DFT results

PBEsol run on LiAgH2O2 [Pm, monoclinic], under 12 GPa finished: longest distance from Li to its first shell of neighbours = 1.880 Å, change in volume = -18.59 %
r2SCAN run on Li5PS4Cl2 [Amm2, orthorhombic] finished: longest distance from Li to its first shell of neighbours = 2.707 Å
PBEsol run on GaCo2LiO4 [C2/m, monoclinic], biaxially strained by +1% in the (001) plane finished: longest distance from Li to its first shell of neighbours = 2.023 Å, strain normal to the (001) plane = -0.741 %
PBEsol run on lithium metaniobate (LiNbO3) [C2/m, monoclinic], uniaxially strained by +1.6% along [010] finished: longest distance from Li to its first shell of neighbours = 2.055 Å, mean transverse strain = -0.103 %
r2SCAN run on NaLiSb2Se4 [Pmm2], -1% uniaxial strain along [001] finished: longest distance from Li to its first shell of neighbours = 2.858 Å, mean transverse strain = 0.171 %
r2SCAN run on ordered Na0.5Li0.5Pd3 [C2/m, monoclinic], biaxially strained by -2% in the (001) plane finished: longest distance from Li to its first shell of neighbours = 2.784 Å, strain normal to the (001) plane = 2.569 %
r2SCAN run on Nb2LiO5 [Cmmm, orthorhombic], uniaxially strained by +0.75% along [010] finished: longest distance from Li to its first shell of neighbours = 2.829 Å, mean transverse strain = -0.104 %
PBEsol run on NiCo2Li3O6 [C2/m, monoclinic], biaxially strained by -1.6% in the (001) plane finished: longest distance from Li to its first shell of neighbours = 2.136 Å, strain normal to the (001) plane = 1.361 %